r2SCAN with spin–orbit coupling run on Cu2TeSe3 (Cc) (remark: The undoped crystal's own electrons and holes change the coefficient by 10 μV/K or more up to 10¹⁹ per cm³ at 600 K and up to 10²⁰ at 900 K, and the second set's often at heavier doping and lower temperature too. Those values hang on the gap, and on giving electrons and holes the same relaxation time. r2SCAN usually makes a gap too narrow. HSE06 gives these bands a gap of 0.97 eV) finished: conductivity-to-relaxation-time ratio (undoped, most conductive direction, 300 K) = 0.00063 ×10¹⁸ per Ω m s, conductivity-to-relaxation-time ratio (undoped, most conductive direction, 600 K) = 0.13 ×10¹⁸ per Ω m s, conductivity-to-relaxation-time ratio (undoped, most conductive direction, 900 K) = 1.0 ×10¹⁸ per Ω m s, σ/τ (no doping, second principal direction, T = 300 K) = 0.00051 ×10¹⁸ per Ω m s, σ/τ (no doping, second principal direction, T = 600 K) = 0.099 ×10¹⁸ per Ω m s, σ/τ (no doping, second principal direction, T = 900 K) = 0.75 ×10¹⁸ per Ω m s